Simulation summary

We ran transition-state theory on PBEsol on a single Ru adatom on Mo(110) with Cr in a quarter of its top layer (remark: not checked against measurements; the added element's arrangement is assumed; the prefactor is assumed, and may be tenfold off) and found that its rate per path of exchange with a surface atom (25 °C) is 2.6e-16 s⁻¹, its rate per path of exchange with a surface atom (100 °C) is 1.1e-10 s⁻¹, its rate per path of exchange with a surface atom (250 °C) is 0.00026 s⁻¹ and its rate per path of exchange with a surface atom (400 °C) is 0.91 s⁻¹. We ran transition-state theory on PBEsol with r²SCAN+rVV10's prefactor on a Ti adatom on Cu(110) (remark: the same calculation in r2SCAN+rVV10 missed its lab check on barriers; the adatom is metastable, as it's lower once it enters or rearranges the surface; the prefactor is assumed, and may be tenfold off) and found that its rate per path of exchange with a surface atom (25 °C) is 4.2e+10 s⁻¹ and its rate per path of exchange with a surface atom (100 °C) is 9.6e+10 s⁻¹.